Simulation summary

## third transition state in the aqueous cleavage of the Si-Si bond of Si(OH)3-Si(SiH3)2GeH3 (a cluster model of SiGe) by F⁻, 3 further explicit waters, etchant at 1 mol/L, associative path; at this point: H transfer
ωB97M-V/SMD//B3LYP-D4 results
IAO atomic charge at the Si centre: 1.95 e
net atomic charge of the leaving Si from IAO population analysis: -0.28 e

## fourth transition state in the aqueous cleavage of the Si-Si bond of Si(OH)3-SiF3 (a cluster model of silicon) by OH⁻, 3 further explicit waters, etchant at 1 mol/L, associative path; at this point: Si-O forms and 2 H transfers
ωB97M-V/SMD//B3LYP-D4 results
IAO atomic charge at the Si centre: 1.89 e
net atomic charge of the leaving Si from IAO population analysis: 1.27 e

## the third transition state in the aqueous cleavage of the Si-As bond of SiH2(OH)-AsH2 (a cluster model of arsenic-doped silicon) by NH2O⁻, 3 further explicit waters, etchant at 1 mol/L, associative path; at this point: H transfer
ωB97M-V/SMD//B3LYP-D4 results
IAO atomic charge at the Si centre: 1.34 e
net atomic charge of the leaving As from IAO population analysis: -0.42 e

## third transition state in the aqueous cleavage of the Si-Si bond of Si(OH)3-Si(SiH3)(GeH3)2 (a cluster model of SiGe) by F⁻, 3 further explicit waters, etchant at 1 mol/L, associative path; at this point: H transfer
ωB97M-V/SMD//B3LYP-D4 results
IAO atomic charge at the Si centre: 1.95 e
net atomic charge of the leaving Si from IAO population analysis: -0.23 e

## second intermediate in the aqueous cleavage of the Si-Si bond of SiH3-SiH3 (a cluster model of silicon) by OH⁻, no further explicit waters, etchant at 1 mol/L, associative path; at this point: with the bond broken and a new group on the center
ωB97M-V/SMD//B3LYP-D4 results
IAO atomic charge at the Si centre: 1.02 e
net atomic charge of the leaving Si from IAO population analysis: -0.28 e
WBI(Si–O, new bond): 0.78

## third first-order saddle point for OH⁻-induced rupture of the Si-Si bond in a SiH₂(SiH₃)-SiH₃ cluster representing silicon, in aqueous solution, 4 further explicit waters, etchant at 1 mol/L, associative path; at this point: H transfer
ωB97M-V/SMD//B3LYP-D4 results
IAO atomic charge at the Si centre: 0.85 e
net atomic charge of the leaving Si from IAO population analysis: -0.01 e

## the third intermediate in the aqueous cleavage of the Si-Si bond of Si(SiH3)2F-SiH3 (a cluster model of silicon) by NH2O⁻, 3 further explicit waters, etchant at 1 mol/L, associative path; at this point: with the bond broken and a new group on the center
ωB97M-V/SMD//B3LYP-D4 results
IAO atomic charge at the Si centre: 1.12 e
net atomic charge of the leaving Si from IAO population analysis: -0.28 e

## fourth intermediate in the aqueous cleavage of the Si-Sn bond of SiH2(OH)-SnH3 (a cluster model of SiGeSn) by HF2⁻, 3 further explicit waters, etchant at 1 mol/L, associative path; at this point: with the bond broken and a new group on the center
ωB97M-V/SMD//B3LYP-D4 results
IAO atomic charge at the Si centre: 1.46 e
net atomic charge of the leaving Sn from IAO population analysis: -0.19 e

## third intermediate in the aqueous cleavage of the Si-Si bond of SiF3-Si(OH)3 (a cluster model of silicon) by F⁻, 3 further explicit waters, etchant at 1 mol/L, associative path; at this point: with the bond broken and a new group on the center
ωB97M-V/SMD//B3LYP-D4 results
IAO atomic charge at the Si centre: 2.05 e
net atomic charge of the leaving Si from IAO population analysis: 0.84 e
WBI(Si–O, new bond): 0.69

## the second intermediate in the aqueous cleavage of the Si-Si bond of SiH(OSiH3)2-SiH3 (a cluster model of silicon's native oxide) by OH⁻ with N(CH3)4⁺, 3 further explicit waters, etchant at 1 mol/L, its parts already together, associative path; at this point: with the bond broken and a new group on the center
ωB97M-V/SMD//B3LYP-D4 results
IAO atomic charge at the Si centre: 1.68 e
net atomic charge of the leaving Si from IAO population analysis: -0.29 e

## third saddle point on the aqueous path for Si-Ge bond breaking in Si(GeH₃)₂(OH)-GeH₃ (cluster model for SiGe) by HF and H₃O⁺, 3 further explicit waters, etchant at 1 mol/L, its parts already together, associative path; at this point: 2 H transfers
ωB97M-V/SMD//B3LYP-D4 results
IAO atomic charge at the Si centre: 1.12 e
net atomic charge of the leaving Ge from IAO population analysis: -0.18 e

## sixth transition state in the aqueous cleavage of the Si-Si bond of SiF3-SiH3 (a cluster model of silicon) by NH2O⁻, 3 further explicit waters, etchant at 1 mol/L, associative path; at this point: H transfer
ωB97M-V/SMD//B3LYP-D4 results
IAO atomic charge at the Si centre: 2.00 e
net atomic charge of the leaving Si from IAO population analysis: -0.08 e